First-principles data

An O atom (bonded to 2 In, 1 Ga and 1 Zn; 3.70 Å from the defect) at interstitial H (charge -1; as H on metal; nearest metals Ga at 1.6 Å, Zn at 2.0 Å, Ga at 2.8 Å, In at 3.0 Å and Ga at 3.3 Å) in amorphous InGaZnO₄ (a-InGaZnO₄) was studied in HSE06 on r²SCAN geometries (remark: such values missed their lab check; a learned potential made the glass; usually not the lowest form at this charge; includes a lasting rearrangement of the glass), where its quadrupole coupling C_Q of ¹⁷O equals 2.41 MHz.